Computed values

formula; symmetry; method; result
InGa6Sb7; R3m; PET-OMAD-S (machine-learned potential); volume per atom 29.4 Å³/atom
Y5Zn; P4/mmm, no. 123; SCAN; electronic DOS in a window of about ±0.2 eV centered on the Fermi energy 1.355 states/eV per atom